We ran PBEsol on In2BP2As [I-4m2] (remark: without LO-TO splitting) and found that its highest zone-center phonon frequency is 575 cm-1.

When NbVN2 [P-6m2, No. 187] is calculated with PBEsol (remark: doubtful), the density of states within about 0.2 eV of the Fermi level is 0.154 states/eV per atom.